{"compound": "orthorhombic Ta4Mo3Ir", "space_group": "Pmmm", "system": "neutral missing Ta atom (next to 8 Mo), 32-atom cell, from the pure elements", "method": "HSE06", "remark": "doubtful: it includes the strain energy of another functional's geometry", "ΔEf [eV]": 5.9}
{"compound": "tetragonal CeAgAs2", "space_group": "P4/nmm", "system": "(100) facet, 4.0 Å film", "method": "PBEsol", "magnetization M [μB/atom]": 0.2}